Simulation summary

ZnInGaO4 (No. 160), Zn-site Ce, ordered model, charge +2, no free-carrier scattering, 1e20 defects/cm³ by HSE06 (partly with r²SCAN force constants) + T-matrix and Boltzmann transport (remark: the same calculation in r2SCAN missed its lab check on dopants that give free carriers; the real, disordered material conducts heat much less well) => average phonon-defect scattering rate at 0.5 THz due to the mass difference only 0.0068 ns⁻¹, average phonon-defect scattering rate at 1 THz due to the mass difference only 0.13 ns⁻¹, average phonon-defect scattering rate at 1.5 THz due to the mass difference only 1.0 ns⁻¹, average phonon-defect scattering rate at 2 THz due to the mass difference only 6.1 ns⁻¹, average phonon-defect scattering rate at 3 THz due to the mass difference only 35 ns⁻¹, average phonon-defect scattering rate at 4 THz due to the mass difference only 45 ns⁻¹